Calculated properties

Compound & Space group & System & Method & Remark & Result \\
\hline
Ga2 Pd9 Ta1 & No. 139 & I4/mmm configuration, 56% heteroatomic pairs & DFT (r2SCAN) & - & DOS near E$_{F}$ (about ±0.4 eV) 0.421 states/eV per atom; energy relative to the ordered P4/mmm structure 6.677 meV per atom \\
Ge3Bi2Se6 & R3m & - & rev-vdW-DF2 & - & DOS near E$_{F}$ (about ±0.4 eV) 0.211 states/eV per atom \\
Cu1 F6 Pb1 & No. 147 & - & v2-sregTM & - & DOS near E$_{F}$ (about ±0.4 eV) 0.230 states/eV per atom; near-E$_{F}$ spin polarization -20.99 %; largest local magnetic moment (spin contribution) 0.937 μ_B \\
Nb5Ge3 & I4/mcm & at 15 GPa & HSEsol & - & DOS near E$_{F}$ (about ±0.4 eV) 0.319 states/eV per atom \\
S1 Se5 Si5 & No. 8 & - & DFT-PBEsol & - & DOS near E$_{F}$ (about ±0.4 eV) 0.325 states/eV per atom \\
Mg5 Nb1 O6 & No. 12 & - & DFT (r2SCAN) & doubtful: a missing or small moment may come from starting with too little spin, or none & DOS near E$_{F}$ (about ±0.4 eV) 0.568 states/eV per atom; VRH shear modulus G 63.90 GPa; Young's modulus (Voigt–Reuss–Hill average) 170.8 GPa \\
Mo2AuSe4 & Fd-3m & - & r2SCAN+SOC & not the ground state & DOS near E$_{F}$ (about ±0.4 eV) 0.417 states/eV per atom; largest local magnetic moment (spin contribution) 2.330 μ_B; max. abs. orbital moment on a single atom 0.042 μ_B \\
In1 N2 Y3 & No. 194 & at 4 gigapascals & TM & - & DOS near E$_{F}$ (about ±0.4 eV) 0.372 states/eV per atom \\